First-principles data

Ti5HfN5 (C2/m), dilute Zn dopant
functional: DFT-r2SCAN
solution energy of Zn on the N site: 3.90 eV
heat of solution of zinc on the nitrogen sublattice at the solubility limit: 4.20 eV
volume change per Zn atom substituting for N: 13.1 Å3